DFT results

LaPd$_2$Al$_{10}$ (No. 69) by DFT-r2SCAN => shear modulus of elasticity 49 GPa, modulus of elasticity 126 GPa
CoIn$_{31}$Sn$_{16}$Se$_{16}$ (No. 3), (001) facet by r2SCAN+rVV10 => surface energy 0.65 J m-2
Pd$_2$MnAl (No. 139) by DFT-PBEsol => atomic volume 14.1 A^3/atom
InGeS3 (P-31m) by DFT-r2SCAN => crystallographic density D$_x$ 3.98 g/cm^3, energy relative to competing phases 7 meV per atom, atomization energy per atom 3.57 eV/atom
LuScN$_2$ (No. 166) by DFT-HSE06 => computed electronic band gap 0.83 eV
RbBaMn$_4$As$_4$ (No. 123), (001) facet by DFT-r2SCAN => surface energy 0.30 J m-2
Mg2HgTe3 (Cc), interstitial H by r2SCAN+rVV10, against HSE06's band edges => deepest defect energy level (above the VBM or below the CBM, whichever is closer) 0.85 eV, donor CTL below the CB minimum 0.85 eV, acceptor CTL w.r.t. VBM 1.22 eV, formation energy of H_i⁺ at the VBM 0.60 eV
CuZn$_2$AlSe$_4$ (No. 121) by derived from HSE06, and from the study of doping limits (r2SCAN+rVV10, against HSE06's band edges) => width of the Fermi-level window between the doping limits 1.05 eV
tetragonal Sr$_2$MgTeO$_6$ by the study of doping limits (r2SCAN+rVV10, against HSE06's band edges) => lowest Fermi level attainable by p-type doping, referenced to the VBM 0.71 eV
YZr15N16 (Im-3m), no spin by DFT-r2SCAN => crystallographic density D$_x$ 7.16 g/cm^3, atomization energy per atom 7.13 eV/atom, N(E$_F$) 0.34 per eV per atom
BaPb$_3$O$_4$ (No. 164), (0001) facet by RPBE => adsorption energy of atomic hydrogen at the GGA-RPBE level -0.04 eV
clinopyroxene CaZnGe$_2$O$_6$ (No. 15) by HSEsol => ΔE$_f$ -2.10 eV/atom
LiSr$_4$B$_3$N$_6$ (No. 229), neutral B monovacancy by DFT-r2SCAN => vacancy-induced change in total magnetic moment 1 μB
Ti$_6$C$_3$N$_2$H (No. 12), (131) facet, slab: large by BEEF-vdW, on RPBE's structures => E$_{ads}$(H) from BEEF-vdW 0.05 eV
Li$_3$MgPd$_2$ (No. 25) by r2SCAN+rVV10 => atomic volume 14.7 A^3/atom
Ba$_3$GeO$_5$ (No. 140) by DFT-r2SCAN => energy separation to the next conduction band at the CBM 0.71 eV, closest approach in energy of the top valence band to the next lower band around the VBM 0.00 eV, lowest hole effective mass in any crystal direction 0.94 mₑ, splitting between the spin-up and spin-down valence band maxima 0.00 eV, vertical energy spacing from the valence band edge to the next band below 0.00 eV